{"compound": "monoclinic Na₂SnTe₄Th", "space_group": "P2/m", "method": "r2SCAN+rVV10", "formation enthalpy [eV/atom]": -1.07}
{"compound": "trigonal Br₆CsPuSr", "space_group": "P3̄1c", "method": "r2SCAN+rVV10", "formation enthalpy [eV/atom]": -2.10}